α-Ir2CeSi2 by r2SCAN => plasma frequency 1.76 eV, rms Fermi velocity 1.92 ×10⁵ m/s, resistivity times mean free path 33.6 ×10⁻¹⁶ Ω m², lowest plasma frequency 1.70 eV, highest plasma frequency 1.79 eV, resistivity times mean free path along best axis 31.2 ×10⁻¹⁶ Ω m²
BiAu5 in Cmmm by r2SCAN => plasma frequency 5.95 eV, rms Fermi velocity 9.02 ×10⁵ m/s, resistivity times mean free path 13.3 ×10⁻¹⁶ Ω m², lowest plasma frequency 5.44 eV, highest plasma frequency 6.47 eV, resistivity times mean free path along best axis 11.2 ×10⁻¹⁶ Ω m²